rev-vdW-DF2 predicts that atomic B on the Mo/Si-terminated tetragonal MoSi2(110) surface (most favorable site, 1.9 B atoms nm⁻²) has a height of the boron atom over the uppermost atoms of the pristine surface of 1.05 Å, a nearest-neighbor B–Si distance of 1.87 Å and a Bader charge on B of -1.47 e.
rev-vdW-DF2 gives the transition state for diffusion of B into the stepped Ru(10-15) surface (1.0 B atoms per nm², between the lowest-energy site up to 2.15 Å below the surface and the lowest-energy site 2.15–4.3 Å below it) a height of the boron atom over the uppermost atoms of the pristine surface of -4.12 Å, a nearest-neighbor B–Ru distance of 1.88 Å and a Bader charge on B of 0.62 e.
rev-vdW-DF2 gives the transition state for diffusion of B into the N-terminated ε-TaN(10-11) surface (1.2 B atoms/nm², between its most stable site on the surface and that up to 2.15 Å deep) (remark: the saddle leads to a state with a displaced host atom) a height of the boron atom over the uppermost atoms of the pristine surface of -2.00 Å, a nearest-neighbor B–N distance of 1.45 Å, a nearest-neighbor B–Ta distance of 2.11 Å and a Bader charge on B of -0.11 e.